Calculated properties

With r²SCAN+rVV10, we obtain for the reaction NH3(g) → NH2* + H* (dissociative adsorption; NH2 goes to the Al atom and H to the N atom) at two top atoms that face each other across a trough (bare Al and bare N) on AlN(10-10) surface without adsorbates (1.23 nm² simulation cell) a length of the newly formed N-Al bond in the product of 1.85 Å and a length of the newly formed H-N bond in the product of 1.04 Å.